Calculated properties

Crystal & Space group & Theory & Volume per atom [Å^3/atom] \\
\hline
HfNb3Pt8 & Immm & HSE06 & 16 \\